{"compound": "zinc-blende GaP", "space_group": "F-43m", "system": "Co on Ga's site", "method": "DFT-r2SCAN", "distance from the Co atom to its nearest neighbour, P (charge +2) [Å]": 2.18, "displacement of the Co atom from the lattice site (charge +2) [Å]": 0.08, "distance from the Co atom to its nearest neighbour, P (charge 0) [Å]": 2.27, "displacement of the Co atom from the lattice site (charge 0) [Å]": 0.02, "distance from the Co atom to its nearest neighbour, P (charge -1) [Å]": 2.27, "displacement of the Co atom from the lattice site (charge -1) [Å]": 0.04}